Computed values

Calculations on galena (PbS) with GW (G₀W₀@LDA) yield a calculated E$_{g}$ (direct) of 0.772 eV. When it is measured, the smallest direct gap is 0.41 eV (rocksalt, 300 K, direct). With DFT-PBEsol, we obtain for SrTiO3 [R3m] a ρ of 5.144 g/cm^3, a mean nearest-neighbour distance of 2.070 angstrom, a lattice parameter along the a axis of 5.511 angstrom, a unit-cell edge length c of 6.755 angstrom and a Sr-site bond length averaged over the 12 nearest neighbours of 2.757 angstrom. Measurements on SrTiO3 (tausonite, cubic perovskite, Pm-3m) find a density of 5.12 g/cm³.